We ran r²SCAN+D3(BJ) on orthorhombic Fr2Se3 [Cmc21] and found that its hole effective mass (harmonic mean over directions) is 2.313 mₑ.